Computed values

Crystal	Case	Theory	Remark	Core-level Cl 2p3/2 binding energy (from the vacuum level of the adsorbate-free surface, calibrated to one measured line) [eV]
hydroxylated monoclinic HfO2(001), with 7.6 bridging OH per nm²	Cl atom (bonded to Hf, and to Hf of the surface) of intact adsorbed HfCl4, coverage 0.95 per nm²	r2SCAN ΔSCF on r2SCAN+rVV10 geometries	its lab check passed, but had no case like this; partly dissociated, with a bond stretched by over 18%	203.32